Simulation summary

Crystal; Symmetry; Theory; Strongest IR peak position [1/cm]; Maximum IR mode intensity [km/mol]; sum of infrared (IR) band intensities [km/mol]; Frequency of the highest polar LO mode [1/cm]
CdMoO2(PO4); P21/c; r2SCAN+U and HSE06; 928; 1234; 8171; 1180
silver tetrafluoroborate; Pnma; r2SCAN; 985; 740; 2295; 1174
BaPd(SeO3)2; C2/c; r2SCAN; 632; 1845; 4989; 844
Sr₂NiN₂; I4/mmm; r2SCAN and HSE06; 737; 1818; 3595; 836
Cr2TiO8; C2/c; r2SCAN+rVV10 and r2SCAN; 754; 3479; 11366; 1104
indium sulfide; Cc; r2SCAN+rVV10 and r2SCAN; 271; 360; 1505; 376
Ca₃GeO₄Cl₂; Pnma; r2SCAN; 710; 554; 4728; 786
As₄Se₂S₃; C2/c; r2SCAN+rVV10 and r2SCAN; 322; 552; 1695; 361
Y3PO3; C2/m; r2SCAN; 370; 1036; 7573; 638
ternary skutterudite Ge3Ir2S3; R-3; r2SCAN; 206; 496; 1864; 386
BaSrNi4V4O16; I-4c2; r2SCAN+U and HSE06; 767; 6816; 19613; 915
BaScS₂F; P4/mmm; r2SCAN; 183; 1417; 3609; 471
Na₈TiAs₄; Fd-3m; r2SCAN; 194; 1427; 2041; 319
CrBO3; R-3c; r2SCAN+U and HSE06; 1231; 2778; 4637; 1392
Ba5As4; Cmce; r2SCAN+rVV10 and r2SCAN; 111; 491; 2153; 167
Hf₂Pt₂GaSb; I-42d; r2SCAN; 170; 342; 780; 202
LiCrS2; P-3m1; r2SCAN and PBEsol+U; 317; 1023; 1832; 424
In₂GeTe₄; I-4; r2SCAN+rVV10 and r2SCAN; 157; 372; 1040; 177
barium hexaselenohypodiphosphate; P2₁/c; r2SCAN+rVV10 and r2SCAN; 456; 384; 1426; 478
In₂Se₂S; I4₁md; r2SCAN+rVV10 and r2SCAN; 342; 338; 951; 359
Y₃O₄Br; Cmcm; r2SCAN; 384; 1808; 6049; 628
GaCr₃HfSe₈; R3m; r2SCAN and PBEsol+U; 249; 1225; 2248; 286
NaP₄N₇; C2/c; r2SCAN; 870; 2294; 17648; 1427
Cs₂Zn₃S₄; Ibam; r2SCAN+rVV10 and r2SCAN; 200; 465; 2144; 330